DFT results

InGaZnO4 [P2/m], Ir on Ga's site, Ga and Zn ordered in rows, charge +3, spin 1/2, about Cs symmetry, nucleus: Ir with 5 O at 1.79 to 2.04 Å, part of the defect and with the most spin; HSE06 (remark: transition-metal guests' couplings missed their lab check; much of the isotropic part may be the PAW potential's error; the PAW potential made test molecules' isotropic parts too large; the orbital term is left out, and may be large; the isotropic part lacks core polarization; in a test radical the isotropic part was over 25% off the all-electron value); iridium-193 hyperfine tensor eigenvalue closest to zero: -50.9 MHz; principal value of A(¹⁹³Ir) of intermediate magnitude: -52.1 MHz; principal ¹⁹³Ir hyperfine coupling constant (largest in magnitude): -107 MHz
non-crystalline In–Ga–Zn oxide with [In]:[Ga]:[Zn] = 2:1:1, O atom (of a hydroxyl; neighbours In at 2.13 Å (which has 6 O), In at 2.18 Å (6 O), In at 2.51 Å (5 O); H at 1.004 Å; 1.0 Å from the defect) at interstitial H (charge -1; as a hydroxyl; nearest metals In at 2.8 Å, In at 2.8 Å, In at 2.9 Å, In at 3.0 Å and In at 3.1 Å); HSE06 ΔSCF on r2SCAN geometries (remark: a learned potential made the glass; it may ionize in a larger cell; metals trap two of the electrons, and in HSE06 such forms are almost never as stable as charge +1; includes a lasting rearrangement of the glass; without the cell's charged background, about 0.2 eV higher per unit of positive charge); O 1s XPS binding energy shift vs. the mean over O atoms in the defect-free film: 0.72 eV
isolated neutral H–Cs diatomic system, lowest state found, impact parameter b = 0, vs. Ecm; scalar-relativistic MP2 (remark: not checked against measurements); r_min at 1 eV: 1.619 Å; r_min at 3 eV: 1.444 Å; r_min at 10 eV: 1.148 Å; r_min at 30 eV: 0.857 Å; r_min at 100 eV: 0.580 Å; r_min at 300 eV: 0.3732 Å
180° wall with an (010) wall plane in the polar o-phase (Pca2_1) of Hf₀.₉₅₈Si₀.₀₄₂O₂, tetragonal pattern carried through the wall, polar layers unshifted, one random solid-solution snapshot, N = 216 sites; r2SCAN+rVV10; a-axis lattice parameter (single domain): 5.258 Å; lattice constant b (of a single domain): 4.995 Å; c-axis lattice constant of the single-domain state: 5.030 Å
O on Se's site beside a vacancy of Se across the layer in free-standing monolayer 2H-WSe₂; r2SCAN+rVV10 with spin–orbit coupling (remark: such values missed their lab check); acceptor level (0/-) above Ev: 1.29 eV; acceptor level (0/-) below Ec: 0.12 eV; ε(0/-1) vs. vacuum: -3.80 eV
unpassivated Ti(0001) surface, reaction MoCl5 → MoCl4* + Cl* (dissociative adsorption), 1.19 nm² supercell; transition-state theory on RPBE//r2SCAN+rVV10 (remark: r2SCAN+rVV10 missed its lab check on barriers; its electronic state is in doubt; r2SCAN+rVV10's magnetism here may be an artefact); lg(k/s⁻¹), adsorbed state → TS, at 100 °C: 11.7; lg(k/s⁻¹), adsorbed state → TS, at 200 °C: 11.8; lg(k/s⁻¹), adsorbed state → TS, at 300 °C: 12.0; lg(k/s⁻¹), adsorbed state → TS, at 400 °C: 12.0
amorphous Ga-Zn mixed oxide with a molar Ga-to-Zn ratio of 2:1, Ga atom (bonded to 4 O at 1.81 to 1.89 Å), quenched sample no. 1, free of defects; r2SCAN (remark: such values missed their lab check; a learned potential made the glass); ⁷¹Ga quadrupolar coupling constant C_Q: 17.2 MHz; electric-field-gradient (EFG) asymmetry η: 0.33
the reaction MoOCl4* → MoCl4* + O* on Mo(110); harmonic transition-state theory on RPBE//rev-vdW-DF2 (remark: the saddle has no imaginary mode on a rigid slab; it probably has a faster way to split; further bonds break past the saddle); 200 °C forward rate constant, log10(k/s⁻¹): 11.1; 300 °C forward rate constant, log10(k/s⁻¹): 11.3; 400 °C forward rate constant, log10(k/s⁻¹): 11.5; log₁₀(k_−1/s⁻¹), reverse step, per site with θ = 1 for each reacting adsorbate, T = 300 °C: 1.7; log10 of the reaction probability per gas-surface collision at 300 °C: 0.0
an O vacancy in amorphous In-Ga oxide (In:Ga = 1:5), mean over O sites bonded to 2 In + 1 Ga; r2SCAN (remark: a learned potential made the glass; not checked against measurements); ΔE_site relative to the average oxygen site (charge +2): -0.04 eV
beta-silicon nitride [P6₃/m], N-site vacancy (V_N), charge +2, spin 1/2, on the N site with 3 Si at a mean 1.73 Å, about Cs symmetry, nucleus: N with 3 Si at 1.68 to 1.76 Å, 1.68 Å from the atom with the most spin, mean of 4 alike; HSE06 (remark: this charge is never the stable one); p-projected spin magnetization within the atom's PAW sphere: 0.013 electrons
hydroxyl-terminated α-Al₂O₃(0001) at a bridging OH coverage of 15.3 nm⁻², F atom (bonded to Ga; accepting an H bond from O; one of 3 alike) of intact adsorbed GaF3, surface coverage 0.73 nm⁻²; r2SCAN ΔSCF on r2SCAN+rVV10 geometries (remark: its lab check passed, but had no case like this); fluorine 1s ionisation energy referred to the adsorbate-free surface's vacuum level after calibration against a single measured line: 689.65 eV
α-quartz silica [P3₂21], O interstitial (Oᵢ), C1 geometry, q = +1; HSE06 at r2SCAN's lattice; d(O–O) at the defect: 1.300 Å
amorphous In-Zn mixed oxide with a molar In-to-Zn ratio of 1:3, O atom (bonded to 4 Zn at 1.87 to 2.26 Å), quenched sample no. 3, free of defects; LAK on r2SCAN geometries (remark: such values missed their lab check; a learned potential made the glass); ¹⁷O quadrupolar coupling constant C_Q: 1.67 MHz
amorphous In-Ga mixed oxide with a molar In-to-Ga ratio of 1:1, O atom (bonded to 2 In and 1 Ga; 2.81 Å from the defect) at interstitial H (charge +1; as a hydroxyl; nearest metals Ga at 2.4 Å, Ga at 2.5 Å, In at 2.5 Å, In at 2.6 Å and Ga at 3.1 Å); r2SCAN (remark: such values missed their lab check; a learned potential made the glass); ¹⁷O quadrupolar coupling constant C_Q: 4.57 MHz; electric-field-gradient (EFG) asymmetry η: 0.13
the reaction Ru(CH2CHCH2)2(cod)* → Ru(CH2CHCH2)(cod)* + CH2CHCH2* on Ru(0001), cod: 1,5-cyclooctadiene; optB88-vdW//rev-vdW-DF2 (remark: the same calculation in rev-vdW-DF2 missed its lab check; it probably has a faster way to split; only an estimate, as no saddle converged); activation energy from the adsorbed reactant: 0.44 eV; transition-state level on the energy profile, with the gas-phase reactant as zero: -1.02 eV
clean TiN (100) facet, MoO2Br2 adsorbed on a full inhibitor layer of aniline (bound by aniline → C6H6N* + ½ H2; 4.5 per nm²), 1.78 nm² surface unit cell, gas-phase pressure of 10 Pa; transition-state theory on optB88-vdW//r2SCAN+rVV10 (remark: not checked against measurements; it binds more strongly between the inhibitors; its electronic state is in doubt; with estimated vibrations); log₁₀ of the equilibrium fractional surface coverage of the undissociated molecule at 400 °C, reactions excluded: -10.2